{"compound": "AuCs2H", "space_group": "Cmcm, #63", "method": "r2SCAN+rVV10", "pressure derivative of the band gap [meV/GPa]": -179, "calculated band gap volume deformation potential [eV]": 2.25, "calculated hydrostatic deformation potential of the lowest direct gap (dE/d ln V) [eV]": 2.23, "bulk modulus [GPa]": 12.6}
{"compound": "CsMnSb", "space_group": "P4/nmm, #129", "method": "r2SCAN+rVV10", "formation energy [eV per atom]": -0.5}
{"compound": "Cl6PdSr", "space_group": "R-3m, #166", "method": "r2SCAN+rVV10", "B/G ratio": 2.80, "longitudinal sound velocity [km s⁻¹]": 3.16, "S-wave velocity V_S [km s⁻¹]": 1.55, "average sound velocity [km s⁻¹]": 1.74, "Debye temp. [K]": 178, "κ_ph,min [W/mK]": 0.41}
{"compound": "Rh2Sr5Zn5", "space_group": "C2/m, #12", "method": "r2SCAN meta-GGA", "Rh 4d electron count per atom (filled states)": 9.0, "rhodium 4d band centre (filled states only, Fermi level at zero) [eV]": -1.89, "Zn 3d electron count per atom (filled states)": 10, "zinc 3d band centre (filled states only, Fermi level at zero) [eV]": -7.29}